At the GGA-PBE level, cubic cobalt monogermanide (20 GPa) (remark: without LO-TO splitting) shows a highest optical phonon frequency at Γ of 331 cm^-1.
At the revTPSS level, Lu4Sb3P (Pm-3m) (remark: doubtful) shows a longitudinal wave speed cL in a polycrystal of 3.937 km/s, a S-wave velocity of the polycrystalline material of 2.336 km/s and a ΘD (elastic) of 260.7 K.